First-principles data

| compound | system | method | remark | result |
|---|---|---|---|---|
| Sr2TiO4 member of the Ruddlesden-Popper homologous series | I4/mmm phase, (001) film, biaxial strain of -2% | r²SCAN+rVV10 | not checked against measurements | share of O in the valence band edge 0.97; share of Ti in the conduction band edge 0.95 |
| reaction Sc(MeCp)* → Sc* + (MeCp)* on Al/Sc-terminated Al3Sc(111) | - | harmonic transition-state theory on optB88-vdW//rev-vdW-DF2 | the same calculation in rev-vdW-DF2 missed its lab check on barriers; a much lower path may exist; DFT didn't follow the whole path | log10 of the forward rate constant in s⁻¹ (200 °C) -8.9; log10 of the forward rate constant in s⁻¹ (300 °C) -5.1; log10 of the forward rate constant in s⁻¹ (400 °C) -2.5; log10 of the backward rate constant in s⁻¹ (300 °C, per site at unit coverages) 6.8 |
| Si(100)-(2×1) slab with one NH2 at the same end of every dimer in a row and one H at the opposite end | C atom (bonded to H and 2 C; one of 3 alike) of intact adsorbed MgCp2, adsorbate coverage of 0.85 per nm² | r²SCAN on r²SCAN+rVV10 geometries | partly dissociated, with a bond stretched by over 18% | Bader charge of C (ground state) -0.15 e; Bader charge of C (with the core hole, counting its charge) -1.26 e; adsorbate's gain of Bader electrons with the core hole (which overstates the charge transfer) 0.12 |
| B20-structured CoSi(001) / TiN(111) (Ti-terminated) coincidence interface containing interstitial N | area per solute 1.15 nm², supercell with 6:15 surface cells, rotation angle 0°, in-plane strains in TiN of 1.5% and -2.4% | r²SCAN | this method missed its lab check; an idealized interface, with no sites tried inside the TiN; the host has moments that may be an artifact; the interface was relaxed in a higher electronic state; the conductor would break within itself first | Rice-Wang change in the work of separation per solute atom (negative if embrittling) (solute on the CoSi fracture surface) 0.54 eV; change in the work of separation per area (solute on the CoSi fracture surface) 0.08 J/m² |
| isolated F⁰–Cu⁰ atom pair | different orbitals for different spins, lowest state found | scalar-relativistic r²SCAN | - | expectation value of S² (0.15 Å apart) 0.00; expectation value of S² (0.2 Å apart) 0.00; expectation value of S² (0.25 Å apart) 0.00; expectation value of S² (0.3 Å apart) 0.00; expectation value of S² (0.35 Å apart) 0.00; expectation value of S² (0.4 Å apart) 0.00 |
| the reaction CH3CH(CH3)NC(CH3)NC(CH2)CH2* → CH3C(CH3)NC(CH3)NC(CH2)CH2* + H* on Cu(111) | - | rev-vdW-DF2 | this method missed its lab check | activation barrier from the adsorbed reactant 1.25 eV |
| alpha-cristobalite SiO2 (101) surface carrying 4.9 × 10¹⁴ single silanols/cm² | band of the bend of CH bonded to two C (the 5th highest in wavenumber of 7 such; one mode per cell) at the reacting site after the step O-H* + SiPh(OMe)3 → O-SiPh(OMe)2* + MeOH, in-plane cell area of 1.6 nm² | PBEsol | not checked against measurements; the product may have lower forms; rough, from few k-points | infrared intensity (per cell, summed over both in-plane directions) 0.2 km/mol |
| a-InGaZnO (In:Ga:Zn = 2:1:1) | O atom (bonded to 1 In and 2 Zn; 2.18 Å from the defect) at an O vacancy (charge +2; the missing O was bonded to 1 In, 1 Ga and 2 Zn; nearest metals Zn at 1.9 Å, In at 2.4 Å, Zn at 2.8 Å, Ga at 2.8 Å and Ga at 3.6 Å) | HSE06 on r²SCAN geometries | such values missed their lab check; a learned potential made the glass; includes a lasting rearrangement of the glass | quadrupole coupling C_Q of ¹⁷O 6.32 MHz |
| amorphous In-Ga-Zn oxide (In:Ga:Zn = 1:2:1) | O atom (bonded to 1 In and 2 Ga; 3.53 Å from the defect) at interstitial H (charge +1; as a hydroxyl; nearest metals Ga at 2.4 Å, Zn at 2.7 Å, In at 2.7 Å, Ga at 2.8 Å and In at 3.0 Å) | r²SCAN | such values missed their lab check; a learned potential made the glass | quadrupole coupling C_Q of ¹⁷O 5.65 MHz; field-gradient asymmetry η 0.39 |
| gas-phase reaction LaCp2(SiH3) → LaCp2 + SiH3 | - | a collision-limit estimate on PBE0-D3(BJ) | not checked against measurements | log10 of an upper bound on the high-pressure rate constant in s⁻¹ (200 °C) -10.3; log10 of an upper bound on the high-pressure rate constant in s⁻¹ (300 °C) -5.5; log10 of an upper bound on the high-pressure rate constant in s⁻¹ (400 °C) -2.2 |
| Mo(NH)(OH)Cl2* decomposition to Mo(NH)(OH)Cl* + Cl* over Mo/N-terminated β-Mo2N(001) | - | r²SCAN+rVV10//rev-vdW-DF2 | the same calculation in rev-vdW-DF2 missed its lab check; the program warned about an electronic state | activation barrier from the adsorbed reactant 0.74 eV |
| aniline adsorbed on bare bixbyite In2O3(111) | coverage 0.56 per nm², intact | HSE06-D3//r²SCAN+rVV10 | - | adsorption energy (negative if bound) -1.81 eV |